At the TASK level, Ni replacing Co (Ni_{Co}) in Ti2MnRh2CoAl2 in P-4m2, tetragonal (1/4 substitution) (remark: doubtful: the average over energy may be far from the value at the Fermi level itself, and can even change the other way) shows a D(E) averaged from about 0.4 eV below to about 0.4 eV above E_F of 0.383 states/eV per atom. At the r2SCAN+rVV10 level, Ag9Cu9Al17In in R3m, rhombohedral shows a D(E) averaged from about 0.4 eV below to about 0.4 eV above E_F of 0.280 states/eV per atom. According to DFT-r2SCAN, a neutral Cd-on-Yb antisite (Cd_{Yb}) in YbCu4Cd in F-43m, cubic (24-atom host supercell) (remark: doubtful) has a D(E) averaged from about 0.4 eV below to about 0.4 eV above E_F of 1.615 states/eV per atom. At the DFT-PBEsol level, MgLa2Cu3Zn4 in P-4m2, tetragonal shows a D(E) averaged from about 0.4 eV below to about 0.4 eV above E_F of 0.694 states/eV per atom. According to BLYP, Sb replacing Ni (Sb_{Ni}) in Cr3Si-type V3Ni (Sb doping level: 25%) has a D(E) averaged from about 0.4 eV below to about 0.4 eV above E_F of 1.409 states/eV per atom. According to r2SCAN+SOC, CaTi2Ir2 in I4/mmm, tetragonal has a D(E) averaged from about 0.4 eV below to about 0.4 eV above E_F of 0.657 states/eV per atom. According to DFT (LDA), LaTiPO in P4/nmm, tetragonal has a D(E) averaged from about 0.4 eV below to about 0.4 eV above E_F of 0.496 states/eV per atom. According to GAM, a neutral Zr-on-Zn antisite (Zr_{Zn}) in Zr2PdZn2 in P4/mbm, tetragonal (30-atom host supercell) has a D(E) averaged from about 0.4 eV below to about 0.4 eV above E_F of 0.748 states/eV per atom. At the DFT-PBEsol level, a neutral Pd-on-Co antisite (Pd_{Co}) in CoPd6Zn in P4/mmm, tetragonal (32-atom host supercell) shows a D(E) averaged from about 0.4 eV below to about 0.4 eV above E_F of 1.104 states/eV per atom, a spin polarization near E_F of -27.55 %, a total spin magnetic moment of the cell of 9.561 μ_B and a largest on-site spin moment of 2.094 μ_B. At the DFT-PBEsol level, Ta replacing Sr (Ta_{Sr}) in SrLaCu2As2 in P-3m1, trigonal (1/4 substitution) shows a D(E) averaged from about 0.4 eV below to about 0.4 eV above E_F of 0.502 states/eV per atom. At the DFT-HSE06 level, Au replacing Ru (Au_{Ru}) (site 3 of 5) in Ru9Ir in P-6m2, hexagonal (Au doping level: 2.78%) (remark: doubtful: the average over energy may be far from the value at the Fermi level itself, and can even change the other way) shows a D(E) averaged from about 0.4 eV below to about 0.4 eV above E_F of 0.663 states/eV per atom. According to DFT-PBEsol, Ta2WMn in Fm-3m, cubic has a D(E) averaged from about 0.4 eV below to about 0.4 eV above E_F of 0.633 states/eV per atom, a Hill shear modulus of 106.7 GPa, a VRH Young's modulus of 280.9 GPa, an elastic constant C11 of 436.8 GPa, an elastic constant C12 of 163.2 GPa and an elastic constant C44 of 90.29 GPa. According to DFT-HSE06, a neutral vacancy on the Sc sublattice (V_{Sc}) (8-fold site) in Sc6Zn5Si in Cmmm, orthorhombic (36-atom host supercell) has a D(E) averaged from about 0.4 eV below to about 0.4 eV above E_F of 0.529 states/eV per atom. At the DFT-HSE06 level, La3PSe2 in P-3m1, trigonal shows a D(E) averaged from about 0.4 eV below to about 0.4 eV above E_F of 0.418 states/eV per atom. At the DFT-PBEsol level, Gd replacing Ba (Gd_{Ba}) in cubic BaNbO3 (1/8 substitution) shows a D(E) averaged from about 0.4 eV below to about 0.4 eV above E_F of 0.417 states/eV per atom and a largest on-site spin moment of 6.564 μ_B. At the DFT-HSE06 level, a neutral Y-on-Rh antisite (Y_{Rh}) in Y5Rh2Pd in Fmmm, orthorhombic (32-atom host supercell) shows a D(E) averaged from about 0.4 eV below to about 0.4 eV above E_F of 0.787 states/eV per atom. At the DFT-r2SCAN level, Co5Al in P-62m, hexagonal shows a D(E) averaged from about 0.4 eV below to about 0.4 eV above E_F of 0.839 states/eV per atom, a spin polarization near E_F of -62.96 % and a largest on-site spin moment of 1.792 μ_B. According to DFT-r2SCAN, V2Ir9Zn in P4/mmm has a D(E) averaged from about 0.4 eV below to about 0.4 eV above E_F of 0.738 states/eV per atom. At the HSE12s level, Nb3V2N5 in P-6m2, hexagonal shows a D(E) averaged from about 0.4 eV below to about 0.4 eV above E_F of 0.074 states/eV per atom. At the r2SCAN+SOC level, Ca3Pd2Au7 in C2/m, monoclinic shows a D(E) averaged from about 0.4 eV below to about 0.4 eV above E_F of 0.363 states/eV per atom. According to DFT-PBEsol, N replacing C (N_{C}) (next to 3 Nb and 3 V) in V2NbTa2C5 in R-3m, rhombohedral (1/20 substitution) (remark: doubtful: the cells may differ in a second way, such as a distortion that only some of them made, so their differences needn't come from the stated change) has a D(E) averaged from about 0.4 eV below to about 0.4 eV above E_F of 0.388 states/eV per atom. According to DFT-r2SCAN, S replacing O (S_{O}) (next to 4 Lu) in pyrochlore iridate Lu2Ir2O7 (1/28 substitution) has a D(E) averaged from about 0.4 eV below to about 0.4 eV above E_F of 0.405 states/eV per atom. According to OFR2, a neutral Al-on-Nb antisite (Al_{Nb}) in Ta2NbAl9 in I4/mmm, tetragonal (48-atom host supercell) has a D(E) averaged from about 0.4 eV below to about 0.4 eV above E_F of 0.262 states/eV per atom. At the DFT (LDA) level, a neutral vacancy on the Sc sublattice (V_{Sc}) (next to 6 Al, 2 In and 6 Sc) in Sc6InAl5 in Immm, orthorhombic (24-atom host supercell) shows a D(E) averaged from about 0.4 eV below to about 0.4 eV above E_F of 0.657 states/eV per atom. At the HISS level, Pt replacing Ni (Pt_{Ni}) in CaNi4Ga8 in C2/m, monoclinic (1/8 substitution) shows a D(E) averaged from about 0.4 eV below to about 0.4 eV above E_F of 0.241 states/eV per atom. At the DFT-HSE06 level, a neutral Sr-on-Ca antisite (Sr_{Ca}) in SrCaAuSi3 in Fmmm, orthorhombic (24-atom host supercell) shows a D(E) averaged from about 0.4 eV below to about 0.4 eV above E_F of 0.146 states/eV per atom. According to DFT-r2SCAN, BaMg11Zn in C2/m, monoclinic has a D(E) averaged from about 0.4 eV below to about 0.4 eV above E_F of 0.425 states/eV per atom. At the DFT-HSE06 level, RhCo4 in P-6m2, hexagonal (remark: doubtful: the cell isn't fully relaxed) shows a D(E) averaged from about 0.4 eV below to about 0.4 eV above E_F of 0.357 states/eV per atom, a spin polarization near E_F of -28.42 % and a largest on-site spin moment of 2.312 μ_B. According to GAM, W replacing Fe (W_{Fe}) in L12 Fe3Ga (1/24 substitution) has a D(E) averaged from about 0.4 eV below to about 0.4 eV above E_F of 0.672 states/eV per atom, a spin polarization near E_F of -38.41 %, a total spin magnetic moment of the cell of 56.18 μ_B and a largest on-site spin moment of 2.631 μ_B. According to LAK, SrMg6Zn4 in P-6m2, hexagonal has a D(E) averaged from about 0.4 eV below to about 0.4 eV above E_F of 0.346 states/eV per atom. At the r2SCAN+D3(BJ)-ATM+SOC level, a neutral vacancy on the La sublattice (V_{La}) (site 2 of 2) in La3TiPd12 in P4/mmm, tetragonal (32-atom host supercell) shows a D(E) averaged from about 0.4 eV below to about 0.4 eV above E_F of 0.454 states/eV per atom. At the optB88-vdW level, a neutral C-on-N antisite (next to 6 Ta) in Ta3V2CN4 in P-6m2 (40-atom cell) shows a D(E) averaged from about 0.4 eV below to about 0.4 eV above E_F of 0.458 states/eV per atom.